Crystal & Space group & System & Functional & Remark & Result \\
\hline
monoclinic K3TaNb2O9 & No. 6 & neutral O vacancy (V_O) (site 7 of 9), 30-atom supercell, referenced to the pure elements & r2SCAN meta-GGA & - & energy of formation 5.7 eV \\
ZrRuIn & Cmcm & (110) surface, 8.1 Å film & MS-PBEl & doubtful: it includes the strain energy of another functional's geometry & surface energy 1.7 J/m² \\
(101)-oriented tetragonal HfTi2Si2 surface & No. 127 & 6.0 Å thick film & r2SCAN+SOC & - & work function 3.6 eV \\
α-quartz silicon dioxide & No. 154 & Be-on-Si substitution (Be_Si), substituted fraction x = 1/9 & MACE-MPA-0 (machine-learned potential) & doubtful & substitution energy E_sub 5.9 eV \\
Li2AlPt3Pd6 & C2/m & - & WC & - & density of states within about 0.4 eV of the Fermi energy 0.776 states/eV per atom \\
(110)-oriented tetragonal CdSiN2 surface & No. 122 & 10.1 Å thick film & HSE06 hybrid DFT & - & electron affinity (EA) 3.6 eV \\
GdSI & Pmmn & sheet, 1 layer & r2SCAN+D3(BJ) & - & calculated Eg 2.6 eV \\
tetragonal MnNiP & No. 129 & - & DFT-LDA & doubtful: it includes the strain energy of another functional's geometry & ΔHf -0.4 eV/atom \\
hexagonal MgSc4C2S & No. 187 & neutral S vacancy (V_S), 32-atom supercell, referenced to the pure elements & DFT (PBEsol) & - & energy of formation 4.3 eV \\
V5Cr3 & - & (110) film, about 8 Å thick, with Ti for the outermost Cr & DFT-LDA & doubtful & density of states within about 0.2 eV of the Fermi energy 1.363 states/eV per atom \\
tetragonal MgInAlTe4 & No. 82 & Ga-on-In substitution (Ga_In), substituted fraction x = 1/5 & RS-DDH & - & calculated maximum bandgap in the neighbourhood of the Fermi energy 2.184 eV; calculated electronic gap between occupied and empty levels 2.184 eV \\
(100)-oriented tetragonal BaSr3Sb2O surface & No. 107 & 7.4 Å thick film & BLYP+D3 & - & work function 1.9 eV \\